Computed values

When amorphous HfO₂ between (001)-oriented TaN electrodes (interface ID: 2) is calculated with r²SCAN (remark: one small model of the interface), the number of N-Hf bonds per unit area across the electrode/oxide interface is 6.4 per nm², the average length of interfacial N-Hf bonds between electrode and oxide is 2.25 Å, the number of Ta-O bonds per unit area across the electrode/oxide interface is 9.6 per nm² and the average length of interfacial Ta-O bonds between electrode and oxide is 2.14 Å. When amorphous HfO₂ between (001)-oriented TiN electrodes (interface ID: 1) is calculated with r²SCAN (remark: one small model of the interface), the number of N-Hf bonds per unit area across the electrode/oxide interface is 6.9 per nm², the average length of interfacial N-Hf bonds between electrode and oxide is 2.42 Å, the number of Ti-O bonds per unit area across the electrode/oxide interface is 10.3 per nm² and the average length of interfacial Ti-O bonds between electrode and oxide is 2.14 Å.